Mg3MnS4 (magnesium manganese sulfide) in P2/c by DFT-r2SCAN → bulk modulus B 81 GPa
Ba2SnTe5 (barium tin telluride) in Pnma by r2SCAN+rVV10 → bulk modulus B 30 GPa
orthorhombic DyPdAl by DFT-r2SCAN → bulk modulus B 105 GPa
TbAl2Ge2 (terbium aluminum germanide) in P-3m1 by DFT-r2SCAN → bulk modulus B 79 GPa
AuSbSe in Cm by r2SCAN+rVV10 → bulk modulus B 39 GPa
Cu-Zn compound CuZn3 in Pmm2 by DFT-r2SCAN → bulk modulus B 115 GPa
Nb2Pt9Cu in P4/mmm by DFT-r2SCAN → bulk modulus B 256 GPa
La4ZrAs5 (lanthanum zirconium arsenide) in I4 by r2SCAN+rVV10 → bulk modulus B 77 GPa
SrMnPtO6 (strontium manganese platinum oxide) in P312 by DFT-r2SCAN → bulk modulus B 106 GPa
La-Sc-Mg compound La14ScMg in P4/mmm by DFT-r2SCAN → bulk modulus B 25 GPa
La-Cu-Al compound LaCu8Al4 in I4/mmm by DFT-r2SCAN → bulk modulus B 112 GPa
Sr-Zn-Ga compound Sr2Zn3Ga5 in P-4m2 by DFT-r2SCAN → bulk modulus B 58 GPa